First-principles data

Task: estimate the RPBE result for CrB-type tantalum monoboride (remark: not checked against measurements).
Answer: squared Drude plasma energy (along a) 18.3 eV², squared Drude plasma energy (along b) 27.5 eV² and squared Drude plasma energy (along c) 27.9 eV²

Q: What does LAK on r2SCAN geometries give for an O atom (bonded to 1 In, 1 Ga and 2 Zn at 1.91 to 2.29 Å) in non-crystalline In–Ga–Zn oxide with [In]:[Ga]:[Zn] = 2:2:1 (defect-free, melt-quenched sample 4) (remark: such values missed their lab check; a learned potential made the glass)?
A: The quadrupole coupling C_Q of ¹⁷O is -3.40 MHz.

Task: estimate the RPBE on r2SCAN geometries result for Mn replacing Mo at the peak of the γ-surface path for a 1/2[11-1] displacement on (112) in Mo (molybdenum) (Im-3m) (remark: not checked against measurements).
Answer: segregation energy (on the site nearest the fault plane, negative if bound) -0.339 eV

Q: What does r2SCAN give for CsCl-type NiAl(110) with one adsorbed S atom per cell (93 Å² surface cell)?
A: The mean Al-S bond length between added atoms and the substrate is 2.43 Å and the mean Ni-S bond length between added atoms and the substrate is 2.24 Å.

Q: What does r2SCAN ΔSCF on r2SCAN+rVV10 geometries give for a C atom (in C2H5S; bonded to 3 H and C) of reacted EtSH (split into C2H5S (on Si) and H (on Si)) on clean (010) face of orthorhombic NiSi (Pnma, shortest axis b) (adsorbed at an areal density of 0.89/nm²) (remark: its lab check passed, but had no case like this; the thin slab distorts; the surface is metastable, as it has a lower form; other products may be lower)?
A: The core-level C 1s binding energy (from the Fermi level, calibrated to one measured line) is 285.17 eV.

Task: estimate the r2SCAN on HSE06 geometries result for a Fe-for-Hf substitution (Fe_Hf) in monoclinic hafnium dioxide (P21/c) (charge 0, spin 2, about C1 symmetry, nucleus: O with 1 Fe at 2.06 Å and 3 Hf at 2.17 to 2.42 Å, 2.06 Å from the atom with the most spin) (remark: the ground state is unsure; in a test radical the isotropic part was over 25% off the all-electron value).
Answer: isotropic ¹⁷O hyperfine coupling a -5.63 MHz and axial ¹⁷O hyperfine coupling b (A∥ = a + 2b) 1.34 MHz

Task: estimate the rev-vdW-DF2//r2SCAN+rVV10 result for the reaction Zr* + 4 F* + Hdmae(g) → Zr vacancy + ZrF3(dmae)(g) + HF(g) (dmae = 2-dimethylaminoethoxide) at a top Zr atom (originally bonded to 6 F) on β-ZrF4(100) surface (periodic surface cell, 1.54 nm² in area) (remark: r2SCAN+rVV10 missed its lab check on which materials etch).
Answer: overall reaction energy per atom removed 2.36 eV

Q: What does ωB97M-V//ωB97X-D3(BJ) give for the gas-phase ion-pair formation e⁻ + SiH2(iPr) → SiH2⁻ + iPr⁺ + e⁻ (remark: not checked against measurements)?
A: The thermochemical threshold energy at 0 K is 8.58 eV.

Q: What does HSE06-D3//r2SCAN+rVV10 give for SiMe3(NMe2) adsorbed on hydroxylated α-Al2O3(0001), with 15.3 bridging OH per nm² (molecularly adsorbed at 0.73 per nm²) (remark: not checked against measurements)?
A: The adsorption energy (negative if bound) is -0.90 eV.

Task: estimate the r2SCAN result for interstitial H in non-crystalline In-Zn oxide of metal ratio In:Zn = 5:1 (174-atom supercell, sample 4) (remark: a learned potential made the glass; the activation energy is too high, to judge by measurements).
Answer: long-range migration barrier from the deepest site (charge +1) 1.39 eV

Q: What does r2SCAN give for a Si dangling bond (backed by three Si, a centre of the Pb family) near the interface of SiO2 on Si(001) under 1.5% biaxial tension (depth in Si = 0.9 Å, relative to interface 1) (remark: one site in one model; one charge is only metastable; the same calculation in HSE06 failed its lab check)?
A: The transition level above valence band of Si (+1/0) is -0.30 eV and the transition level above valence band of Si (0/-1) is 0.54 eV.

Q: What does ωB97M-V//ωB97X-D3(BJ) give for the gas-phase dissociation PFBr2⁺ → PFBr + Br⁺ (remark: not checked against measurements)?
A: The dissociation energy at 0 K is 4.64 eV.

Task: estimate the HSE06-D3(BJ)//r2SCAN+rVV10 result for a neutral C atom on N's site in clean GaN(10-10) (1.32 nm² cell) (remark: r2SCAN+rVV10 missed its lab check).
Answer: segregation energy from the sixth atomic layer to the top atomic layer (negative if favourable) -0.96 eV, segregation energy from the sixth atomic layer to the second atomic layer (negative if favourable) -0.48 eV, segregation energy from the sixth atomic layer to the third atomic layer (negative if favourable) -0.45 eV and segregation energy from the sixth atomic layer to the fourth atomic layer (negative if favourable) -0.09 eV

Task: estimate the r2SCAN+rVV10 result for yttrium and tungsten co-doped ZrO2, monoclinic P21/c polymorph, 12.5% and 6.25% of cation sites respectively (σ = 0, single SQS configuration, Zr26Y4W2O64).
Answer: effective coordination number of Y 6.8, mean bond length of Y 2.258 Å, effective coordination number of Zr 6.6, mean bond length of Zr 2.142 Å, effective coordination number of W 6.2 and mean bond length of W 1.969 Å

Task: estimate the r2SCAN+rVV10 + spin-orbit coupling result for W_N (inner site) in free-standing monolayer WSi2N4 (remark: such values missed their lab check).
Answer: transition level above valence band (+1/0) 0.21 eV, transition level below conduction band (+1/0) 2.02 eV, transition level relative to the vacuum level (+1/0) -5.01 eV, transition level above valence band (0/-1) 1.61 eV, transition level below conduction band (0/-1) 0.62 eV and transition level relative to the vacuum level (0/-1) -3.60 eV

Q: What does harmonic transition-state theory on optB88-vdW//rev-vdW-DF2 give for the reaction Ti(HI)N* → TiN* + HI* on N/Ti-terminated TiN(100) (remark: the same calculation in rev-vdW-DF2 missed its lab check on barriers)?
A: The log10 of the forward rate constant in s⁻¹ (200 °C) is 8.9, the log10 of the forward rate constant in s⁻¹ (300 °C) is 9.6, the log10 of the forward rate constant in s⁻¹ (400 °C) is 10.1 and the log10 of the backward rate constant in s⁻¹ (300 °C, per site at unit coverages) is 12.9.